Within rVV10, the P_Te defect (site 3 of 3) in ordered MoS0.25SeTe0.75 (Pm) (1 in 6) is found to have a lattice constant a of 5.898 Å, a lattice constant b of 3.411 Å, a lattice constant c of 13.42 Å, a mean distance from the doped site to its 3 nearest neighbours of 2.421 Å and a change in volume per atom of -2.112 %.
Within DFT (PBE), the Cu_Pd defect in PdNiAuAg (Cm) (16.7% Cu) is found to have a lattice constant a of 9.381 Å, a lattice constant b of 2.823 Å, a lattice constant c of 4.760 Å, a mean distance from the doped site to its 12 nearest neighbours of 2.761 Å and a change in volume per atom of -0.974 %.
In the lab, CoSi2 (Fm-3m) shows a = 5.36 Å (fluorite, 298 K) and a density of 4.95 g/cm³ (cubic). Within DFT (PBE), fluorite-type CoSi2 (Fm-3m) is found to have a lattice constant a of 5.359 Å, a density of 4.968 g/cm³, a mean distance to the nearest neighbour of 2.320 Å and a mean distance from Si to its 4 nearest neighbours of 2.320 Å.
The Cd_Li defect (9-fold site) in hexagonal trilithium antimonide (P63/mmc) (1 in 18) was studied in DFT (PBEsol), where its lattice constant a equals 4.656 Å, its lattice constant c equals 8.260 Å, its mean distance from the doped site to its 9 nearest neighbours equals 2.944 Å and its change in volume per atom equals 0.586 %.
The Si_Sb defect in AgCdSb (F-43m) (1 in 8) was studied in DFT (PBE), where its lattice constant a equals 6.641 Å, its mean distance from the doped site to its 4 nearest neighbours equals 2.714 Å and its change in volume per atom equals -1.905 %.
Au substituting for Pt in MoPt (Pmma) (6.25% Au) was studied in DFT (PBEsol), where its lattice constant a equals 4.461 Å, its lattice constant b equals 2.722 Å, its lattice constant c equals 4.918 Å, its mean distance from the doped site to its 12 nearest neighbours equals 2.787 Å and its change in volume per atom equals 0.394 %.
Within DFT (PBEsol), the Sc_Zr defect in a sheet of ZrSe2 (zirconium(IV) selenide) (1 in 12) is found to have a lattice constant a of 3.644 Å, a height between the outermost atoms of 3.375 Å, a mean distance from the doped site to its 6 nearest neighbours of 2.718 Å and a change in area per atom of 0.244 %.
Within DFT (PBEsol), GeSc2Te4 (I-4m2) is found to have a lattice constant a of 5.822 Å and a lattice constant c of 11.53 Å.
CuZn2GaSe4 (R3m) (under +1% of biaxial strain in the (0001) plane (on the ordered crystal's own axes)) was studied in DFT (PBEsol), where its lattice constant a equals 4.031 Å and its lattice constant c equals 38.52 Å.
Within DFT (PBEsol), Nb2CN (P3m1) is found to have a lattice constant a of 3.266 Å, a lattice constant c of 5.778 Å, a density of 6.592 g/cm³, a mean distance to the nearest neighbour of 2.018 Å and a shortest distance between two atoms of 2.016 Å.
Within DFT (PBE), ordered Hf0.75Zr0.25C (R-3m) is found to have a lattice constant a of 3.297 Å and a lattice constant c of 32.31 Å.
Within r2SCAN meta-GGA, ordered Ta0.5Nb0.5P (Cm) is found to have a lattice constant a of 11.90 Å, a lattice constant b of 3.331 Å, a lattice constant c of 6.660 Å and a β of the conventional cell of 106.3 °.
Within DFT (PBEsol), In2Ga3P5 (R3m) is found to have a lattice constant a of 3.966 Å, a lattice constant c of 48.81 Å, a density of 4.448 g/cm³, a mean distance to the nearest neighbour of 2.399 Å and a shortest distance between two atoms of 2.345 Å.
Within rVV10, the As_Se defect in ordered W0.25Mo0.75Se0.5Te1.5 (Imm2) (1 in 4) is found to have a lattice constant a of 3.556 Å, a lattice constant b of 27.68 Å, a lattice constant c of 6.141 Å, a mean distance from the doped site to its 3 nearest neighbours of 2.578 Å and a change in volume per atom of -0.790 %.
Within DFT (PBE), the Hf_La defect in α-ThSi2-type lanthanum disilicide (I41/amd) (1 in 10) is found to have a lattice constant a of 4.265 Å, a lattice constant c of 13.94 Å, a mean distance from the doped site to its 12 nearest neighbours of 3.115 Å and a change in volume per atom of -2.702 %.
Al2PAs (P-4m2) was studied in DFT (PBEsol), where its lattice constant a equals 3.944 Å and its lattice constant c equals 16.71 Å.